Calculated properties

| crystal | symmetry | theory | result |
|---|---|---|---|
| tetragonal Ag2NiPt2 | I4/mmm | r²SCAN | enthalpy of formation -0.07 eV atom⁻¹ |
| Zr4V4Ge3Si | Pm | r²SCAN | magnetic moment per atom 0.00 μB per atom |